Compound  Space group  Case  Functional  Remark  Result
LiTaF6 (lithium hexafluorotantalate)  #225  -  hybrid DFT (HSE06)  without LO-TO splitting  highest zone-center phonon frequency 718 cm-1
Si6CSn2Ge3  #5  +0.8% biaxial strain in the (001) plane  DFT (r2SCAN)  without LO-TO splitting  highest zone-center phonon frequency 627 cm-1
La-Pt-Ga compound La2PtGa3  #44  -  BLYP  -  density of states within about 0.2 eV of the Fermi level 0.791 states/eV per atom
Mg-Ni compound MgNi5  #65  -  MACE-MPA-0 (machine-learned potential)  -  lowest optical phonon at the zone centre (negative if imaginary) 135.5 cm⁻¹